formula  space group  method  remark  highest Γ-point phonon frequency [cm^-1]
Ta3Mo2Rh  P4/mmm  MACE-MPA-0 (machine-learned potential)  without LO-TO splitting  236
Fe5Co4  I4/mmm  PBEsol  without LO-TO splitting  308
NiAu5In4  C2/m  PBEsol  without LO-TO splitting  202
SrBe2PAs  I4mm  PBEsol  without LO-TO splitting  549